compound  space group  theory  lowest Γ-point phonon frequency excluding acoustic modes (imaginary reported as negative) [1/cm]
ordered HgSe$_{0.4}$Te$_{0.6}$  R3m  DFT-PBEsol  16.08